Simulation summary

TASK on r²SCAN geometries gives GaN:Hf (P63mc, [Hf] = 2.7×10²¹ cm⁻³, 6.25% of Ga sites) (neutral dopants on a regular lattice, r2SCAN cell of the dopant-free crystal, SOC off) (remark: not checked against measurements) an average energy of the second-lowest Hf d state in the conduction band above the valence-band edge of 5.60 eV, an onset of the second-lowest Hf d-derived conduction-band level above the VBM of 4.88 eV, an E_top(second-lowest Hf d level, in CB) − E_VBM of 6.90 eV, an occupation of the second-lowest conduction-band Hf d level of 0.0 % and a Hf character of the second-lowest Hf d resonance in the conduction band of 46 %.